Simulation summary

Within r²SCAN, Cr2SbTe [P-6m2] (+1.2% biaxial strain in the (0001) plane) is found to have a strain perpendicular to the (0001) plane of -0.993 %.
Within PBE, C40 Si2W (-3% biaxial strain in the (0001) plane) is found to have a strain perpendicular to the (0001) plane of 2.240 %.
Within PBE, wurtzite SZn (-1% biaxial strain in the (0001) plane) is found to have a strain perpendicular to the (0001) plane of 0.585 %.
AlO3Sc [R3c] (-1.6% biaxial strain in the (0001) plane) was studied in LDA, where its strain perpendicular to the (0001) plane equals 1.380 %.
Within PBE+D3(BJ), InTe [P6_3/mmc] (-3.6% biaxial strain in the (0001) plane) is found to have a strain perpendicular to the (0001) plane of 2.007 %.
Within r²SCAN, HfZr [P-6m2] (-1.5% biaxial strain in the (0001) plane) is found to have a strain perpendicular to the (0001) plane of 1.004 %.
SiSn [P6_3mc] (+0.5% biaxial strain in the (0001) plane) was studied in PBE (remark: doubtful), where its strain perpendicular to the (0001) plane equals -0.173 %.
GeNi4Si3 [R3] (-0.5% biaxial strain in the (0001) plane) was studied in PBE, where its strain perpendicular to the (0001) plane equals 0.555 %.
Co5Cu3 [P-6m2] (-2.4% biaxial strain in the (0001) plane) was studied in PBE, where its strain perpendicular to the (0001) plane equals 1.498 %.
FeLaNi4 [P-6m2] (+0.75% biaxial strain in the (0001) plane) was studied in PBEsol, where its strain perpendicular to the (0001) plane equals -0.560 %.
MgCdSn2O6 [R3] (+1% biaxial strain in the (0001) plane) was studied in PBEsol, where its strain perpendicular to the (0001) plane equals -0.883 %.
Within PBE, NiO3Zn2 [P-3m1] (-2% biaxial strain in the (0001) plane) is found to have a strain perpendicular to the (0001) plane of 1.883 %.